DFT results

c-Si, Ir_i, charge 0, spin 1/2, about Cs symmetry, nucleus: Si with 1 Ir at 2.33 Å and 4 Si at 2.33 to 2.60 Å, with the most spin by PBEsol on HSE06 geometries => net spin on the atom (in its Voronoi cell) 0.130 electrons
NbIr3 (Pm-3m) by RPBE => lattice constant a 3.938 Å; vs experiment: a = 3.89 Å (L1_2)
BCl3 adsorbate on Rh(211) by rev-vdW-DF2 (remark: this method missed its lab check) => adsorption energy (negative if bound) -1.79 eV, formation energy (against HCl(g), BH3(g) and H2(g)) -4.20 eV
arsenic-substituted Al0.67Sc0.33N in the wurtzite structure at an anion-site concentration of 4.17%, stress-free, one quasi-random Al32Sc16N46As2 cell by LDA (remark: the same calculation in r2SCAN+rVV10 missed its lab check) => optical permittivity perpendicular to c 5.66, optical permittivity along c 6.16
Hf0.5Zr0.5O2 (Pca2₁) doped with Ce at 12.5% of the cation sublattice, (111) film at 0% biaxial strain, one quasi-random Hf14Zr14Ce4O64 cell by LDA (remark: not checked against measurements) => lattice constant a 5.224 Å, lattice constant b 5.057 Å, lattice constant c 5.082 Å
the reaction Ti(CH3)(NH3)Cl3* → Ti(NH3)Cl3* + CH3* on N/Ti-terminated TiN(100) by harmonic transition-state theory on RPBE//rev-vdW-DF2 => log10 of the forward rate constant in s⁻¹ (200 °C) -0.6, log10 of the forward rate constant in s⁻¹ (300 °C) 1.8, log10 of the forward rate constant in s⁻¹ (400 °C) 3.4, log10 of the backward rate constant in s⁻¹ (300 °C, per site at unit coverages) 5.9
the Σ35 (513)[11-2] symmetric tilt grain boundary in fluorite CoSi2 by RPBE (remark: not checked against measurements; may include another fault beside the boundary; a lower structure may exist) => grain boundary energy 1.010 J/m²
Cp adsorbed on Mo(110) precovered with 10.7 O per nm², 1.12 nm² cell by r2SCAN+rVV10//rev-vdW-DF2 (remark: the same calculation in rev-vdW-DF2 missed its lab check on clean surfaces; the layer has a lower arrangement that the search missed) => formation energy (against CH4(g) and H2(g)) 4.69 eV, change in adsorption energy from the clean surface (positive if weaker) 0.66 eV
ZnInGaO4 (R3m), Se_O, on the 3a site with 1 Ga + 3 Zn neighbours at a mean 1.98 Å by r²SCAN => distance from the Se atom to its nearest neighbour, O (charge +6) 1.73 Å, displacement of the Se atom from the lattice site (charge +6) 1.80 Å, distance from the Se atom to its nearest neighbour, O (charge +2) 1.92 Å, displacement of the Se atom from the lattice site (charge +2) 0.95 Å, distance from the Se atom to its nearest neighbour, Zn (charge +1) 2.35 Å, displacement of the Se atom from the lattice site (charge +1) 0.30 Å
CaF2 (Fm-3m), interstitial B by r2SCAN with HSE06 band edges (remark: a lower state may be missing; an unsure finite-size correction; the host's gap may be too narrow) => transition level above valence band (+3/+1) 5.35 eV, transition level below conduction band (+3/+1) 4.09 eV, transition level above valence band (-1/-3) 8.72 eV, transition level below conduction band (-1/-3) 0.73 eV
out-diffusion of carbon at the (110) face of tungsten, 1.8 C atoms/nm², from its most stable site 2.15 to 4.3 Å deep to that up to 2.15 Å deep by RPBE on rescaled rev-vdW-DF2 geometries => overall barrier (without zero-point energy) 1.70 eV
Pt (Fm-3m), N_i, under 1 bar of N2, if no compound forms by r²SCAN (remark: this method missed its lab check on heats of solution; run without spin, though r2SCAN would give the crystal moments) => log10 of the solubility in N atoms per host atom (100 °C) -31.3, log10 of the solubility in N atoms per host atom (400 °C) -19.3, log10 of the solubility in N atoms per host atom (800 °C) -13.7
bcc Tl, r2SCAN structure by HSE06 + Boltzmann transport with a constant mean free path (remark: the same calculation in r2SCAN missed its lab check; the lattice has imaginary phonons at 295 K in one or more functionals) => apparent carrier density from the size of the mean Hall coefficient at 295 K 11.0 ×10²² cm⁻³, Hall mobility at 295 K per nm of mean free path 0.598 cm²/(V s)
amorphous HfO2 with 6.7 OH per nm², reaction O-H* + Ru(EtCp)2 → O-Ru(EtCp)* + EtCpH (Ru(EtCp)2 = bis(ethylcyclopentadienyl)ruthenium) at a full inhibitor layer of butanethiol (bound by BuSH + OH* → C4H9S* + H2O; 3.3 per nm²), less one molecule per cell,, 1.19 nm² cell, gas at 10 Pa by transition-state theory on ωB97M-V//r2SCAN+rVV10 (remark: not checked against measurements; one patch of a glass that a learned potential made; with estimated vibrations) => Arrhenius activation energy of desorption of the gaseous product (250 °C) 1.47 eV, log10 of the rate constant of desorption of the gaseous product in s⁻¹ (250 °C) 4.5
the gas-phase reaction Hf(MeCp)2(CH3)2 + Si(OH)(NH2)3 → Hf(OSi(NH2)3)(MeCp)(CH3)2 + MeCpH, second reactant: a molecular model of a silanol on nitride; surface modeled: silicon nitride; MeCpH: 1-methylcyclopentadiene by transition-state theory with Eckart tunneling on PW6B95-D3(BJ)//ωB97X-D3(BJ) (remark: not checked against measurements; part of the path wasn't followed, so the barrier may be higher) => log10 of the rate constant in cm³ molecule⁻¹ s⁻¹ (100 °C, high-pressure limit) -25.5, log10 of the rate constant in cm³ molecule⁻¹ s⁻¹ (200 °C, high-pressure limit) -23.7, log10 of the rate constant in cm³ molecule⁻¹ s⁻¹ (300 °C, high-pressure limit) -22.5, log10 of the rate constant in cm³ molecule⁻¹ s⁻¹ (400 °C, high-pressure limit) -21.6
the gas-phase dissociative electron attachment e⁻ + AsO → As⁻ + O by PBE0-D3(BJ)//ωB97X-D3(BJ) (remark: not checked against measurements) => thermochemical threshold energy at 0 K 3.94 eV
decomposition of adsorbed Al(CH3CH(CH3)O)I2 to adsorbed AlI2 and CH3CH(CH3)O on aluminum-terminated Al3Ti(110) by optB88-vdW//rev-vdW-DF2 (remark: this method puts whole depositions too far uphill) => reaction energy (each species adsorbed separately) 0.45 eV
isolated neutral Ru–Ru diatomic system, lowest electronic state found, spin-unrestricted by scalar-relativistic r2SCAN (remark: spin-contaminated, so the true ground state's may differ) => net number of unpaired spins (0.45 Å apart) 2
CH3C(C)CHC(C)CH3* → CH3C(C)CHC(C)CH2* + H* on Ru(0001) by harmonic transition-state theory on RPBE//rev-vdW-DF2 => log10 of the forward rate constant in s⁻¹ (200 °C) 1.3, log10 of the forward rate constant in s⁻¹ (300 °C) 3.3, log10 of the forward rate constant in s⁻¹ (400 °C) 4.8, log10 of the backward rate constant in s⁻¹ (300 °C, per site at unit coverages) 5.6
amorphous SiO2 with 4.1 OH per nm², reaction O-H* + Hf(NO3)4 → O-Hf(NO3)3* + HNO3 at a full inhibitor layer of (dimethylamino)trimethylsilane (bound by SiMe3(NMe2) + H* → SiC3H9* + C2H7N; 2.8 per nm²), less one molecule per cell,, 1.45 nm² cell by ωB97M-V//r2SCAN+rVV10 (remark: not checked against measurements; one patch of a glass that a learned potential made; the slab has a lower form) => transition-state energy (relative to the separated reactants) -0.69 eV, activation barrier (from the adsorbed state) 0.39 eV, shift of the transition-state energy by the inhibitor (inhibited less uninhibited surface, each at its best site) -0.13 eV, reaction energy (from the separated reactants to the adsorbed products) -0.75 eV, reaction energy (from the separated reactants to the separated products) 0.09 eV
(001) silicon with a nitrided SiO2 dielectric, Si dangling bond (backed by three O) with added F (charge 0; 5.6 Å into the amorphous SiO2 from the interface; nearest its centre are F at 0.8 Å, Si at 0.8 Å and O at 2.0 Å) in a stack by PBEsol on HSE06 geometries (remark: atoms' shifts narrowly missed their lab check; one small model of the interface) => initial-state Si 2p binding-energy shift caused by the defect (one atom 0.8 Å from the defect's centre) 0.74 eV, initial-state O 1s binding-energy shift caused by the defect (mean over 3 atoms 2.0 Å from the defect's centre) 0.21 eV, initial-state Si 2p binding-energy shift caused by the defect (one atom 3.1 Å from the defect's centre) 0.09 eV, initial-state Si 2p binding-energy shift caused by the defect (one atom 3.2 Å from the defect's centre) 0.10 eV, initial-state O 1s binding-energy shift caused by the defect (one atom 3.2 Å from the defect's centre) -0.08 eV, initial-state Si 2p binding-energy shift caused by the defect (one atom 3.3 Å from the defect's centre) 0.10 eV
ferroelectric LiTaO3 (R3c), interstitial Ar by DD-RSH-CAM (remark: the guest may have taken a host atom's site) => distance from the Ar atom to its nearest neighbour, Li (charge +4) 2.20 Å, distance from the Ar atom to its nearest neighbour, Li (charge +3) 2.19 Å, distance from the Ar atom to its nearest neighbour, Li (charge +2) 2.20 Å, distance from the Ar atom to its nearest neighbour, O (charge 0) 2.41 Å
gas-phase reaction Zr(NCO)(NMe2)3 → Zr(NMe2)3 + NCO by ωB97M(2)//PBE0-D3(BJ) (remark: not checked against measurements) => bond dissociation enthalpy at 298 K 532.6 kJ/mol
shorted parallel-plate capacitor made of (0001)-oriented WZ AlN and (100)-oriented, oxygen-terminated IrO2 electrodes, 8 cation planes thick, rutile IrO2 strained to fit the film, single domain by r2SCAN+rVV10 (remark: not checked against measurements) => lower principal strain of the electrode to fit the film (positive if tensile) -2.4 %, higher principal strain of the electrode to fit the film (positive if tensile) -0.4 %